Calculated properties

Formula & Space group & System & Method & Remark & Average electron effective mass [mₑ] \\
\hline
CdZnSe2 & P3m1 & - & PW91 & - & 0.08 \\
LiAg3Cl4 & P-43m, cubic & - & PBEsol+U & - & 0.35 \\
BaAl2TiO6 & P4/mmm, tetragonal & - & DFT (LDA) & - & 0.90 \\
VF2 & P42/mnm & - & DFT-PBE & - & 0.57 \\
In2ScAlO6 & Cm, monoclinic & - & DFT-PBE & - & 0.30 \\
AgTaO3 & Pm-3m & -1% biaxial strain in the (001) plane & DFT-PBE & - & 0.33 \\
ScPb2NbO6 & Pmm2, orthorhombic & +1.6% [010] uniaxial strain & DFT (r2SCAN) & doubtful & 1.05 \\
Li2TaNbO6 & R-3, rhombohedral & ε = -3.6% along [0001], all other strain components zero & DFT (LDA) & - & 0.61 \\
ZnSn2O3 & - & sheet & DFT-PBE & - & 0.53 \\
BiSbSe3 & Cc & - & PBE+D4 & doubtful: the gap is so narrow that the bands may be inverted & 0.50 \\
SrPbTi2O6 & Fm-3m, cubic & +0.75% [111] uniaxial strain & DFT-PBE & doubtful & 0.63 \\
strontium lanthanum gallate & I4mm, tetragonal & (110) plane strained biaxially by +1.5%, remaining dimensions unchanged & WC & - & 0.74 \\